Relaxed structures from a DFT study of these cases:
- bulk polar (Pca21) ZrO2; stress-free
- bulk rock-salt TiN; stress-free
- a shorted capacitor of polar (Pca21) ZrO2 (001) between Ti-ended TiN(111) electrodes; 8 cation planes thick, rock-salt TiN strained to fit the film, abrupt single-domain model

They can include metastable forms, forms that only their symmetry keeps from distorting, and reference structures, such as a clean host or a free molecule. Many lattices were held, and may come from another functional. Learned potentials proposed many of the starting structures, and made any amorphous part.

A periodic stack of film and electrode (3 F, 30 N, 93 O, 40 Ti and 48 Zr atoms), relaxed in r2SCAN+rVV10 with its third lattice vector free:
214
Lattice="5.2694 0 0 0 15.1772 0 -1.602 -6.6299 30.1235" pbc="T T T"
Zr 2.637 2.492 0.01
Zr -0.001 5.082 0.028
Zr 2.54 12.694 0.006
O 0.924 1.582 0.738
O 3.538 6.011 0.74
O 3.564 11.091 0.761
O 0.939 11.641 0.833
O 3.538 0.953 0.929
O 0.893 6.672 0.859
O 4.184 3.584 1.088
O 1.542 4.02 1.078
O 4.112 8.636 1.079
O 4.106 13.7 1.114
O 1.442 14.149 1.124
O 1.51 9.055 1.194
Zr 2.834 -0.109 2.522
Zr 0.204 2.567 2.467
Zr 2.843 5.025 2.468
Zr 0.203 7.727 2.509
Zr 2.844 10.079 2.472
Zr 0.205 12.74 2.484
O 4.606 6.018 3.227
O 4.597 0.955 3.318
O 1.957 1.576 3.259
O 1.967 6.662 3.272
O 4.618 11.074 3.261
O 1.98 11.733 3.274
O 3.87 3.634 3.691
O 1.235 3.964 3.687
O 3.881 8.702 3.716
O 3.896 13.73 3.75
O 1.258 9.06 3.757
O 1.243 14.09 3.752
Zr 2.54 2.615 5.011
Zr -0.098 4.993 5.002
Zr 2.53 7.689 5.038
Zr -0.103 10.063 5.044
Zr -0.103 -0.071 5.066
Zr 2.527 12.737 5.058
O 3.406 5.991 5.747
O 3.406 0.94 5.8
O 0.783 1.609 5.785
O 0.764 6.68 5.755
O 3.398 11.054 5.78
O 0.767 11.739 5.796
O 1.479 -1.064 6.319
O 4.126 3.617 6.263
O 1.489 3.991 6.26
O 4.111 8.679 6.283
O 1.476 9.056 6.298
O 4.11 13.734 6.317
Zr 2.856 -0.07 7.598
Zr 0.216 2.624 7.564
Zr 2.854 4.988 7.552
Zr 0.214 7.683 7.567
Zr 2.844 10.05 7.582
Zr 0.22 12.747 7.602
O 4.62 0.934 8.327
O 1.977 1.614 8.322
O 4.624 5.978 8.269
O 1.991 6.69 8.268
O 4.619 11.049 8.301
O 1.983 11.744 8.327
O 3.901 3.612 8.82
O 1.269 3.993 8.819
O 3.903 8.676 8.831
O 1.266 9.056 8.833
O 3.908 -1.441 8.872
O 1.275 -1.063 8.875
Zr -0.106 -0.077 10.143
Zr 2.528 2.628 10.112
Zr -0.116 4.986 10.095
Zr 2.515 7.685 10.1
Zr -0.113 10.05 10.112
Zr 2.522 12.751 10.149
O 3.366 5.969 10.781
O 0.731 6.701 10.788
O 3.385 11.046 10.827
O 3.404 0.936 10.878
O 0.771 1.61 10.871
O 0.747 11.746 10.868
O 4.11 -1.439 11.426
O 1.467 -1.06 11.435
O 4.102 3.611 11.369
O 1.459 3.994 11.356
O 4.084 8.682 11.37
O 1.453 9.062 11.363
Zr 2.839 4.989 12.625
Zr 0.203 7.704 12.627
Zr 2.827 10.054 12.645
Zr 0.227 -2.45 12.705
Zr 2.862 -0.066 12.681
Zr 0.222 2.634 12.662
O -0.666 5.993 13.295
O 1.972 6.703 13.299
O 1.991 1.629 13.411
O -0.68 11.041 13.397
O 2.017 11.777 13.374
O -0.673 0.966 13.495
O 3.928 3.629 13.903
O 1.287 4.014 13.892
O 3.878 8.673 13.919
O 1.251 9.074 13.898
O 3.939 -1.455 13.976
O 1.311 -1.025 14.008
Zr 2.553 2.703 15.193
Zr -0.16 5.076 15.158
Zr 2.464 7.638 15.176
Zr -0.168 9.967 15.198
Zr 2.459 -2.379 15.265
Zr -0.16 -0.125 15.256
O 0.806 11.675 15.749
O 3.292 5.945 15.849
O 0.672 6.757 15.834
O 1.142 1.329 16
O 3.829 1.267 16.224
O 3.594 11.31 16.212
O 1.309 3.985 16.356
O 1.388 9.087 16.431
O 3.823 -1.259 16.509
O 4.093 3.713 16.466
O 3.927 8.655 16.475
O 1.2 -1.18 16.663
Zr -0.191 -2.697 17.426
Zr 2.501 0.357 17.547
Zr 0.188 2.53 17.608
Zr 2.752 4.662 17.701
Zr 0.2 7.936 17.733
Zr 2.81 9.944 17.772
F 1.771 -3.377 18.14
F -0.902 6.166 18.33
F 1.709 6.378 18.302
O 0.797 0.85 18.872
O 3.423 -0.742 19.042
O 0.848 3.992 18.994
Ti 1.822 2.418 20.118
Ti 1.646 -3.648 20.189
Ti -0.934 0.854 20.211
Ti -0.943 10.021 20.228
Ti -0.984 -2.103 20.291
Ti 1.675 -0.57 20.286
Ti -0.886 3.947 20.271
Ti 1.68 5.42 20.305
Ti -0.949 7.011 20.303
Ti 1.679 8.575 20.298
N -0.025 2.426 21.316
N 2.56 7.002 21.339
N -0.06 -3.635 21.37
N 2.525 -2.145 21.352
N -0.085 -0.617 21.371
N 2.577 0.903 21.365
N 2.577 3.956 21.389
N -0.064 5.481 21.373
N -0.079 8.493 21.416
N 2.565 10.039 21.413
Ti 3.431 -3.647 22.542
Ti 0.799 0.932 22.542
Ti 3.398 2.413 22.549
Ti 0.814 -2.123 22.553
Ti 3.447 -0.599 22.552
Ti 0.808 3.956 22.57
Ti 3.479 5.469 22.57
Ti 0.825 6.978 22.588
Ti 3.444 8.503 22.599
Ti 0.791 10.019 22.566
N -0.947 -5.169 23.795
N 1.683 -3.647 23.778
N -0.955 -2.121 23.778
N 1.676 -0.592 23.775
N -0.956 0.93 23.767
N 1.685 2.437 23.778
N -0.941 3.947 23.795
N 1.697 5.469 23.81
N -0.939 6.983 23.825
N 1.684 8.497 23.822
Ti 2.578 -5.162 25.02
Ti -0.082 -3.645 25.01
Ti 2.562 -2.12 25.002
Ti -0.089 -0.574 25.007
Ti 2.558 0.911 25.011
Ti -0.055 2.44 25.006
Ti 2.562 3.955 25.039
Ti -0.076 5.476 25.073
Ti 2.578 6.991 25.078
Ti -0.057 8.489 25.082
N 0.808 -5.154 26.243
N 3.46 -3.64 26.16
N 0.819 -2.119 26.153
N 3.41 -0.608 26.187
N 0.769 0.923 26.209
N 3.42 2.431 26.222
N 0.839 3.97 26.236
N 3.478 5.449 26.292
N 0.812 6.993 26.275
N 3.444 8.505 26.25
Ti -0.924 -2.131 27.237
Ti -1.014 -5.113 27.347
Ti 1.74 -3.627 27.258
Ti 1.644 -0.59 27.295
Ti -1.031 0.898 27.337
Ti 1.608 2.412 27.341
Ti -0.893 3.878 27.316
Ti 1.729 5.495 27.312
Ti -0.925 6.996 27.399
Ti 1.719 8.527 27.402
O -0.046 -3.562 28.47
O 2.597 -2.114 28.477
O 2.526 -5.037 28.629
O -0.133 -0.613 28.568
O 2.437 0.875 28.562
O -0.175 2.313 28.651
Zr 0.923 1.004 30.077
Zr 3.62 3.502 30.107
Zr 3.564 8.527 30.083

A periodic stack of film and electrode (3 F, 30 N, 93 O, 40 Ti and 48 Zr atoms), relaxed in r2SCAN+rVV10 with its third lattice vector free:
214
Lattice="5.2694 0 0 0 15.1772 0 -1.7413 4.7471 30.1092" pbc="T T T"
Zr 5.079 5.159 -0.001
Zr 5.091 10.081 0.041
O 3.417 6.074 0.746
O 3.386 11.128 0.744
O 3.426 1.024 0.835
O 0.806 1.598 0.766
O 0.792 6.697 0.793
O 0.747 11.745 0.757
O 4.019 8.672 1.145
O 1.418 9.112 1.117
O 4.032 13.772 1.101
O 1.381 14.187 1.127
O 4.067 3.647 1.153
O 1.444 4.04 1.16
Zr 0.124 2.663 2.455
Zr 2.758 5.006 2.464
Zr 0.139 7.695 2.497
Zr 2.752 10.111 2.472
Zr 0.11 12.79 2.452
Zr 2.755 15.163 2.486
O 4.521 11.106 3.228
O 1.878 11.768 3.24
O 4.517 1.003 3.274
O 1.877 1.63 3.281
O 4.522 6.053 3.263
O 1.892 6.688 3.261
O 3.802 3.671 3.739
O 1.166 4.016 3.736
O 3.804 8.736 3.726
O 1.174 9.084 3.719
O 3.8 13.784 3.715
O 1.161 14.136 3.724
Zr 2.448 2.66 5.026
Zr -0.183 5.024 5.025
Zr 2.458 7.715 5.017
Zr -0.187 10.091 5.012
Zr 2.444 12.783 5.015
Zr -0.183 15.157 5.017
O 3.326 0.984 5.786
O 0.694 1.646 5.799
O 3.331 6.046 5.79
O 0.692 6.71 5.775
O 3.321 11.099 5.761
O 0.686 11.769 5.768
O 4.037 3.663 6.297
O 1.402 4.032 6.295
O 4.038 8.726 6.285
O 1.402 9.087 6.278
O 4.034 13.781 6.277
O 1.401 14.146 6.285
Zr 0.137 2.665 7.573
Zr 2.772 5.029 7.57
Zr 0.133 7.721 7.559
Zr 2.764 10.089 7.556
Zr 0.129 12.784 7.557
Zr 2.765 15.15 7.561
O 1.897 1.655 8.326
O 4.533 6.041 8.322
O 1.896 6.713 8.317
O 4.527 11.097 8.304
O 1.894 11.774 8.304
O 4.529 16.16 8.32
O 3.825 3.666 8.846
O 1.191 4.033 8.846
O 3.815 8.724 8.836
O 1.181 9.09 8.828
O 3.815 13.783 8.827
O 1.179 14.148 8.834
Zr 2.456 2.672 10.115
Zr -0.178 5.028 10.115
Zr 2.448 7.724 10.106
Zr -0.192 10.085 10.1
Zr 2.444 12.788 10.1
Zr -0.186 15.152 10.105
O 0.676 11.773 10.848
O 3.328 6.045 10.864
O 0.689 6.712 10.866
O 3.313 11.101 10.853
O 3.323 16.165 10.862
O 0.694 16.832 10.865
O 4.042 3.672 11.395
O 1.407 4.03 11.395
O 4.028 8.726 11.39
O 1.389 9.091 11.368
O 4.024 13.785 11.362
O 1.394 14.148 11.383
Zr 2.758 10.077 12.638
Zr 0.123 12.796 12.633
Zr 0.154 2.661 12.657
Zr 2.788 5.044 12.659
Zr 0.144 7.723 12.662
Zr 2.777 15.156 12.654
O 1.912 6.74 13.4
O 4.482 11.125 13.431
O 1.851 11.756 13.412
O -0.723 16.139 13.391
O -0.743 6.051 13.456
O 1.891 16.825 13.458
O 3.868 3.63 13.943
O 1.234 4.071 13.944
O 3.849 8.711 13.945
O 1.209 9.128 13.921
O 3.847 13.751 13.906
O 1.216 14.165 13.933
Zr 2.385 2.755 15.241
Zr -0.249 4.946 15.241
Zr 2.394 7.789 15.218
Zr -0.305 10.1 15.212
Zr 2.341 12.776 15.196
Zr -0.236 15.094 15.201
O 1.082 6.367 16.031
O 3.718 16.507 16.021
O 3.758 6.402 16.174
O 1.011 11.414 16.158
O 3.642 11.47 16.189
O 1.125 16.476 16.176
O 1.011 8.901 16.373
O 3.655 13.978 16.351
O 1.073 3.833 16.505
O 3.71 3.864 16.503
O 3.72 8.961 16.508
O 1.096 13.918 16.489
Zr 2.451 5.399 17.531
Zr -0.152 7.554 17.535
Zr 2.484 15.303 17.53
Zr -0.191 17.475 17.521
Zr 2.262 10.183 17.565
Zr -0.35 12.724 17.566
O 0.838 5.974 18.826
O 3.471 16.866 18.815
O 3.773 10.819 18.88
O 1.143 11.965 18.856
O 0.886 3.161 19.053
O 3.517 4.498 19.052
Ti 1.825 7.637 19.981
Ti -0.792 15.179 19.966
Ti -0.812 6.099 20.116
Ti -0.753 9.186 20.142
Ti 1.891 13.644 20.125
Ti 1.827 16.737 20.112
Ti 1.753 4.538 20.232
Ti 1.96 10.689 20.242
Ti -0.671 12.131 20.232
Ti -0.883 18.297 20.228
N 2.703 6.124 21.238
N 0.114 7.633 21.239
N 2.774 9.124 21.242
N 0.144 13.696 21.236
N 2.761 15.194 21.22
N 0.07 16.703 21.221
N 0.033 4.601 21.33
N 0.168 10.621 21.299
N 2.808 12.201 21.291
N 2.674 18.234 21.328
Ti 3.605 7.637 22.417
Ti 1.028 9.113 22.43
Ti 3.668 13.71 22.42
Ti 0.976 15.194 22.407
Ti 3.59 16.701 22.43
Ti 3.596 4.595 22.491
Ti 0.954 6.136 22.453
Ti 3.671 10.656 22.513
Ti 1.041 12.177 22.495
Ti 0.967 18.229 22.474
N 1.833 4.592 23.694
N -0.789 6.111 23.684
N 1.861 7.62 23.677
N -0.753 9.13 23.694
N 1.884 10.652 23.71
N -0.745 12.186 23.706
N 1.889 13.691 23.68
N -0.759 15.206 23.659
N 1.854 16.721 23.669
N -0.8 18.24 23.681
Ti 0.107 4.573 24.933
Ti 2.746 6.109 24.897
Ti 0.089 7.621 24.902
Ti 2.728 9.127 24.929
Ti 0.131 10.682 24.937
Ti 0.132 13.689 24.932
Ti 2.745 15.197 24.886
Ti 0.096 16.73 24.869
Ti 2.722 18.253 24.934
Ti 2.763 12.178 24.95
N 3.6 4.573 26.119
N 0.968 6.083 26.107
N 3.62 7.614 26.127
N 3.647 10.662 26.117
N 3.621 13.708 26.118
N 1.004 15.216 26.08
N 3.627 16.732 26.075
N 0.953 18.249 26.109
N 0.978 9.144 26.168
N 0.995 12.178 26.165
Ti -0.798 9.139 27.146
Ti -0.856 6.065 27.22
Ti 1.844 7.488 27.195
Ti 1.925 10.678 27.239
Ti -0.776 15.253 27.179
Ti 1.825 16.726 27.168
Ti -0.743 18.208 27.228
Ti 1.865 4.585 27.26
Ti -0.774 12.251 27.251
Ti 1.892 13.734 27.261
O 2.762 15.38 28.323
O 0.12 16.63 28.366
O 2.738 6.111 28.475
F 0.12 10.754 28.594
F 1.671 8.813 28.861
F -1.037 8.327 28.989
Zr 3.346 4.758 30.005
Zr 0.707 7.274 30.084
Zr 0.757 12.464 30.067
Zr 0.703 17.545 30.1
